{"compound": "Sm6MoO12", "space_group": "No. 148", "method": "r2SCAN meta-GGA", "modulus of rigidity [GPa]": 66, "Young's modulus (Y) [GPa]": 172}
{"compound": "V8N(001)", "space_group": "No. 136", "method": "r2SCAN meta-GGA", "surface energy σ [J/m2]": 3.1}
{"compound": "Ag2HgSiSe4", "space_group": "I-42m", "method": "r2SCAN+rVV10", "minimum swap energy ΔE_swap over pairs of unlike atoms [eV]": 0.12}
{"compound": "distrontium silicate", "space_group": "No. 62", "method": "r2SCAN meta-GGA", "E_form [eV atom⁻¹]": -3.2, "observed": "formation enthalpy -2305 kJ/mol, or -3.413 eV/atom (orthorhombic, 298 K)"}
{"compound": "Y3Pt4Si4(103)", "space_group": "No. 71", "method": "r2SCAN meta-GGA", "surface energy σ [J/m2]": 1.4}
{"compound": "ordered Sr0.25Ca0.75TiO3", "space_group": "No. 6", "method": "r2SCAN meta-GGA", "calculated E_gap [eV]": 2.8}
{"compound": "Sc7AsS5", "space_group": "No. 63", "method": "r2SCAN+rVV10", "remark": "the magnetic order is undecided", "maximum local magnetic moment [Bohr magnetons]": 0.10, "μ_0M_s [T]": 0.03, "Fermi-level spin polarization magnitude [%]": 1}
{"compound": "LaAsO4", "space_group": "I41/a", "system": "(101) surface", "method": "r2SCAN meta-GGA", "surface energy σ [J/m2]": 1.0}